First-principles data

Crystal  Space group  Case  Theory  Result
Rb2ScRuO6  Fm-3m, #225  -  MACE-MPA-0 (machine-learned potential)  incompressibility 124 GPa
InBiO4  Cmcm  on the lattice of InVO4  hybrid DFT (HSE06)  average distance from each atom to its closest neighbor 1.991 angstrom; ⟨d⟩ from the Bi site to its 4 NNs 1.975 angstrom